Computed values

compound & symmetry & case & theory & result \\
\hline
Bi$_2$Sn$_2$O$_7$ & C2/m & at p = 12 GPa & evGW0@PBEsol & calculated minimum vertical band gap 2.830 eV \\
NbCoMo$_4$ & Cmm2 & under biaxial strain of +1.6% in the (001) plane & r2SCAN & mean density of states in a window of roughly ±0.2 eV centred on E$_F$ 0.737 states/eV per atom; ΔE vs. the undeformed cell 9.179 meV per atom; mean biaxial stress (tension positive) 5.800 GPa \\
Ba$_2$ZnF$_6$ & P$\bar{3}$m1 & - & mBEEF & electron effective mass 0.55 m_e \\
Cu$_3$Al$_2$GaS$_6$ & C2/m & - & LDA+U & mean atomic volume 18.0 A^3/atom \\